First-principles data

An F atom (bonded to 3 W of the surface; one of 2 alike) of reacted ClF3 (split into Cl (on W) and 3 × F (on W)) on clean (110) surface of tungsten (coverage 0.88 per nm²) was studied in PBEsol ΔSCF on r2SCAN+rVV10 geometries (remark: not checked against measurements; other products may be lower), where its ΔE$_{B}$(F 1s) + Φ(adsorbate-free surface), relative to the average over 3 F bonded to Cl in gaseous ClF$_{3}$ equals -3.39 eV. Within r2SCAN ΔSCF, the gallium–fluorine complex (Ga$_\text{Mg}$–F$_\text{O}$) in MgO (magnesium monoxide) (charge 0, atom: F with 5 Mg at 1.86 to 2.22 Å, part of the defect) (remark: such values missed their lab check, which had only other elements) is found to have a F 1s core-level binding energy shift relative to substitutional F on the O site in charge state +1 of -1.81 eV, an initial-state component of the F 1s XPS chemical shift, referenced to fluorine substituting for oxygen in the +1 charge state of -1.62 eV and a core-hole screening contribution to the F 1s binding-energy shift with respect to substitutional F_O with charge +1 of -0.19 eV.